With r2SCAN, we obtain for a S dopant on an O site (S_{O}) in low quartz (silicon(IV) oxide) (net charge 0 e) (remark: such values missed their lab check) an initial-state O 1s BE shift vs. pristine bulk (one atom, 3.2 Å from defect center) of -0.11 eV, an initial-state O 1s BE shift vs. pristine bulk (one atom, 3.4 Å from defect center) of -0.02 eV, an initial-state O 1s BE shift vs. pristine bulk (one atom, 3.8 Å from defect center) of 0.09 eV and an initial-state O 1s BE shift vs. pristine bulk (one atom, 4.9 Å from defect center) of -0.10 eV.